First-principles data

HSE06+D3 gives a sheet of BaSeS in Cmcm (3 layers) a calculated Eg of 2.0 eV.
PET-OMAD-S (machine-learned potential) predicts that AsCuSe2 in Pna21 (remark: doubtful: it relaxed to a cell whose proportions differ from the given one's by over 8%) has a Hill-averaged shear modulus GH of 14.99 GPa, an E_VRH of 40.11 GPa, a VRH Poisson's ratio of 0.338, a speed of sound (longitudinal, polycrystalline) of 3.303 km/s, an aggregate shear-wave velocity VS of 1.633 km/s and a Debye temperature from elastic constants of 195.1 K.
r²SCAN predicts that Hf2Ir3Mg in P4/mmm has a cell length a of 3.149 Å, a lattice parameter c of 10.08 Å, a mass density of 15.92 g/cm3, a ⟨dNN⟩ of 2.761 Å and a shortest interatomic distance of 2.732 Å.
MACE-MPA-0 (machine-learned potential) gives a neutral vacancy on the Sn sublattice (site 1 of 3) in Ge3Se5Sn3Te in P3m1 (36-atom supercell, elemental reference states) a defect formation energy of 0.5 eV.
HSE predicts that neutral antisite Ti on the Al sublattice (11-fold site) in Al5IrTi in P4/mmm (28 atoms/cell) has a N(E) within ~0.4 eV of EF of 0.324 states/eV per atom.
PBEsol+SOC predicts that a neutral vacancy on the H sublattice (site 1 of 3) in H3ILiN in P21 (24 atoms/cell) has a net spin magnetisation per cell of 0.993 μ_B and a largest magnitude of the atomic orbital moment μL of 0.010 μ_B.
r2SCAN+rVV10 gives a (1 0 1)-oriented CoNb2 surface in I4/mcm (9.6 Å thick film) a surface energy γ of 3.0 J/m^2.
MS-B86bl gives AgK2Rb3Sb2 in R-3m (remark: doubtful) a hole effective mass (harmonic mean over directions) of 1.085 m0.
r²SCAN gives AgAu3Bi4Cs8 in C2/m a hole effective mass (harmonic mean over directions) of 1.528 m0 and a ΔH_mix relative to Cs2AuBi (Cmcm) and Cs2AgBi (Cmcm) of 0.897 meV atom⁻¹.
DD-PBE0 gives M'-lutetium tantalate a calculated largest Eg near the Fermi energy of 6.040 eV and a calculated E_LUMO − E_HOMO of 6.040 eV.
vdW-DF3-opt2 predicts that Sr substituting for Ca in BaCaAg2Zn2 in C2/m (1 in 4) (remark: doubtful: it includes the strain energy of another functional's geometry) has a ΔE_sub of 0.3 eV.
r²SCAN predicts that a thin film exposing the (100) face of AgAl2Cu4 (thickness: approx. 8 Å, indexing: ordered cell, substitution: Ir for outermost Ag) has a N(E) within ~0.2 eV of EF of 0.363 states/eV per atom.
HSE gives Pb substituting for Ti (site 2 of 2) in D024 TiPd3 in P63/mmc (1 in 12) a ΔE_sub of 1.3 eV.
GGA-PBEsol gives a Sn substitutional on Ca in monocalcium aluminate in P21/m (sublattice concentration 1/4) a calculated largest Eg near the Fermi energy of 3.245 eV and a calculated E_LUMO − E_HOMO of 3.245 eV.
rVV10 predicts that a neutral vacancy on the Ga sublattice (site 2 of 4) in Ga4In4Se7Te in P1 (32 atoms/cell) (remark: doubtful: the moment doesn't fit the electron count, so bands are partly filled on this k-mesh) has a calculated largest Eg near the Fermi energy of 0.207 eV and a calculated E_LUMO − E_HOMO of 0.000 eV.
MACE-MPA-0+D3(BJ) (machine-learned potential) gives a neutral vacancy on the Cl sublattice (2-fold site) in potassium magnesium chloride in P4/mbm (40-atom supercell, elemental reference states) a defect formation energy of 3.2 eV.
rev-vdW-DF2 gives Au substituting for Pd (site 2 of 5) in CaPd12Sn3 in P4/mmm (8.33% Au) a N(E) within ~0.4 eV of EF of 0.391 states/eV per atom.
r²SCAN gives Al5CoTaTi3 in P4mm a N(E) within ~0.4 eV of EF of 0.654 states/eV per atom.
HSE predicts that a (10-10)-oriented MgO3Zn2 surface in P-3m1 (5.2 Å thick film) has a valence band maximum below the vacuum level of 5.9 eV.
GGA-PBEsol gives Ge substituting for Zn in chalcopyrite ZnSiAs2 in I-42d (1 in 10) a ΔE_sub of 2.0 eV.
BEEF-vdW predicts that neutral antisite Zr on the Zn sublattice (8-fold site) in Y2Zn3Zr in P-3m1 (36-atom supercell, elemental reference states) (remark: doubtful: it includes the strain energy of another functional's geometry) has a defect formation energy of 1.7 eV.
GGA-PBEsol predicts that N substituting for O (site 5 of 5) in Cs2Bi2O5 in P1 (5% N) has a maximum spin magnetic moment on a single atom of 0.272 μ_B.
LDA gives a 2D form of indium monotelluride a valence band maximum below the vacuum level of 5.6 eV.
HISS predicts that the (010) surface of AgInZrTe3 in P21/m (8.2 Å film) has an EA of 4.2 eV.
GGA-PBEsol gives a (110) film of Mn2CoZn (about 8 Å thick, with Ge for the outermost Zn) (remark: doubtful) a N(E) within ~0.2 eV of EF of 0.906 states/eV per atom, a spin polarisation near the Fermi level of 27.18 % and a maximum spin magnetic moment on a single atom of 3.238 μ_B.
HSE predicts that Mg4Zn5Zr in P4/mmm has a calculated Eg of 0.0 eV.
HSE predicts that a (0 1 0)-oriented In2N4ScY surface in P21/m (8.3 Å thick film) has a surface energy γ of 2.2 J/m^2.
r²SCAN predicts that a (0 1 0)-oriented As2Ga3InP2 surface in Cm (10.0 Å thick film) has a valence band maximum below the vacuum level of 5.3 eV.
r²SCAN predicts that a neutral Sc vacancy (next to 4 Hf and 8 Zr) in Sc2HfZr4Ti in P4/mmm (32-atom cell) has an average outward movement of the atoms coordinating the defect site of 0.003 Å and a maximum host-atom displacement Δr_max of 0.042 Å.
WC predicts that a (1 0 1)-oriented scheelite-type LLF surface (9.2 Å thick film) (remark: doubtful: it includes the strain energy of another functional's geometry) has a surface energy γ of 1.1 J/m^2.
HSE predicts that Co2Mg3Sc2 in P2/m has a volume per atom of 19 Å3/atom.
HSE gives the (100) surface of V2CoNi2Si4 in I4mm (3.8 Å film) a calculated Eg of 0.0 eV.